Computed values

compound, system, functional, remark, result
interstitial O near the interface of amorphous Al2O3 on amorphous InGaZn4O7, "0.7 Å into the amorphous Al2O3 from interface 1, bonded to 1 Al + 3 Zn at charge +1, bonded to 1 Al + 1 Ga + 1 Zn at charge -2", TASK, one site in one model; the defect moves or rebonds away from this site; not converged with the cell's size; the same calculation in HSE06 missed its lab check, effective correlation energy U_eff at charge state -1 0.61 eV
interstitial O near the interface of Al2O3 on 4H-SiC(0001), "0.4 Å into the amorphous Al2O3 from interface 2, the C face, (000-1), of 4H-SiC against Al2O3, bonded to 3 Si at charge +2, bonded to 2 Al + 1 C at charge -2", HSE06, one site in one model; includes a wider rearrangement of the stack; the defect moves or rebonds away from this site; its depth differs with its charge; this method missed its lab check, effective correlation energy U_eff at charge state +1 -0.66 eV
C on Si's site near the interface of nitrided SiO2 on the polar faces of 4H-SiC, "1.1 Å into the 4H-SiC from interface 2, the C face, (000-1), of 4H-SiC against nitrided SiO2, at a site bonded to 2 C + 2 N", HSE06, one site in one model; includes a wider rearrangement of the stack; this method missed its lab check, effective correlation energy U_eff at charge state -1 0.56 eV
O vacancy near the amorphous Al2O3/β-Ga2O3(-201) interface, "a-Al2O3 side, 1.4 Å from interface 1, site with 3 Al nearest neighbors", TASK, one site in one model; a lower structure may be missing; the same calculation in HSE06 missed its lab check, effective correlation energy U_eff at charge state +1 -0.69 eV